DFT results

Q: What does HSE06 ΔSCF give for an O atom (bonded to 2 Si at 1.61 to 1.65 Å with an angle of 140°; 3.2 Å from the defect's centre; 0.5 Å into the amorphous Si4O5N2 from the interface) at interstitial H (charge -1; 0.7 Å into the Si from the interface) in a stack of (001)Si/Si4O5N2 structure (remark: atoms' shifts narrowly missed their lab check; one small model of the interface)?
A: The core-level O 1s binding-energy shift (relative to the same atom without the defect) is -0.43 eV.

Q: What does HSE06 ΔSCF on r2SCAN geometries give for an O atom (neighbours In at 2.15 Å (which has 6 O), In at 2.21 Å (5 O), In at 2.34 Å (5 O), In at 2.40 Å (5 O); 2.6 Å from the defect) at interstitial H (charge -1; as H on metal; nearest metals In at 1.9 Å, In at 2.0 Å, In at 2.2 Å, Zn at 2.9 Å and Ga at 3.2 Å) in amorphous multicomponent oxide with In, Ga and Zn cations in a mole ratio of 2:2:1 (remark: not checked against measurements; a learned potential made the glass; usually not the lowest form at this charge; without the cell's charged background, about 0.2 eV higher per unit of positive charge)?
A: The core-level O 1s binding-energy shift (relative to its element's mean in the defect-free film) is -0.45 eV.

Q: What does LAK ΔSCF on r2SCAN geometries give for an O atom (neighbours Ga at 1.84 Å (which has 4 O), Ga at 1.86 Å (4 O), Zn at 2.07 Å (5 O); H at 2.27 Å; 2.27 Å from the defect) at interstitial H (charge -1; as H on metal; nearest metals In at 1.8 Å, Ga at 1.9 Å, Ga at 2.5 Å, Ga at 2.8 Å and In at 3.8 Å) in a-InGaZnO4 (cooling rate 3 K/ps) (remark: not checked against measurements; a learned potential made the glass; usually not the lowest form at this charge; includes a lasting rearrangement of the glass; without the cell's charged background, about 0.2 eV higher per unit of positive charge)?
A: The core-level O 1s binding-energy shift (relative to its element's mean in the defect-free film) is -0.10 eV.

Task: estimate the r2SCAN ΔSCF result for an O atom (neighbours Ga at 1.86 Å (which has 4 O), Zn at 1.92 Å (4 O), Zn at 2.05 Å (5 O); 2.64 Å from the defect) at an O vacancy holding one H (charge -1; as H on metal; the missing O was bonded to 1 In, 1 Ga and 1 Zn; nearest metals Zn at 1.8 Å, In at 1.8 Å, In at 2.8 Å, In at 2.9 Å and Ga at 3.1 Å) in amorphous multicomponent oxide with In, Ga and Zn cations in a mole ratio of 4:2:3 (remark: not checked against measurements; a learned potential made the glass; metals trap two of the electrons, and in HSE06 such forms are almost never as stable as charge +1; without the cell's charged background, about 0.2 eV higher per unit of positive charge).
Answer: core-level O 1s binding-energy shift (relative to its element's mean in the defect-free film) -0.38 eV

Task: estimate the LAK ΔSCF on r2SCAN geometries result for an O atom (neighbours Zn at 2.01 Å (which has 5 O), In at 2.12 Å (6 O), In at 2.17 Å (6 O), In at 2.23 Å (5 O); 2.52 Å from the defect) at an O vacancy holding two H (charge 0; as two H on metals; the missing O was bonded to 1 In, 1 Ga and 1 Zn; nearest metals Zn at 1.9 Å, Ga at 1.9 Å, In at 2.3 Å, Zn at 3.4 Å and Zn at 3.5 Å) in amorphous multicomponent oxide with In, Ga and Zn cations in a mole ratio of 5:1:6 (remark: not checked against measurements; a learned potential made the glass).
Answer: core-level O 1s binding-energy shift (relative to its element's mean in the defect-free film) -0.41 eV

Task: estimate the HSE06 ΔSCF on r2SCAN geometries result for an O atom (neighbours Zn at 1.95 Å (which has 4 O), Zn at 2.04 Å (5 O), In at 2.15 Å (5 O), In at 2.24 Å (4 O); 2.93 Å from the defect) at an O vacancy holding one H (charge -1; as H on metal; the missing O was bonded to 3 In; nearest metals In at 2.1 Å, In at 2.1 Å, In at 2.3 Å, In at 3.5 Å and Zn at 3.5 Å) in a-InZnO (In:Zn = 1:5) (remark: not checked against measurements; a learned potential made the glass; it may ionize in a larger cell; metals trap two of the electrons, and in HSE06 such forms are almost never as stable as charge +1; without the cell's charged background, about 0.2 eV higher per unit of positive charge).
Answer: core-level O 1s binding-energy shift (relative to its element's mean in the defect-free film) -0.45 eV

Task: estimate the HSE06 ΔSCF on r2SCAN geometries result for an O atom (of a hydroxyl; neighbours Ga at 1.91 Å (which has 4 O), Zn at 1.92 Å (4 O); H at 0.988 Å; 0.99 Å from the defect) at interstitial H (charge +1; as a hydroxyl; nearest metals Zn at 2.2 Å, Ga at 2.5 Å, Ga at 2.8 Å, Zn at 2.8 Å and In at 3.0 Å) in amorphous multicomponent oxide with In, Ga and Zn cations in a mole ratio of 3:1:2 (remark: a learned potential made the glass; without the cell's charged background, about 0.2 eV higher per unit of positive charge).
Answer: core-level O 1s binding-energy shift (relative to its element's mean in the defect-free film) 1.70 eV

Q: What does PBEsol ΔSCF on r2SCAN geometries give for Ge on Si's site next to interstitial Na in alpha-quartz SiO2 in P3221 (charge +1, atom: O with 1 Si at 1.64 Å, 1 Ge at 1.76 Å and 1 Na at 2.39 Å, 1.8 Å from the defect) (remark: such values missed their lab check)?
A: The core-level O 1s binding-energy shift (relative to the perfect crystal) is 0.99 eV.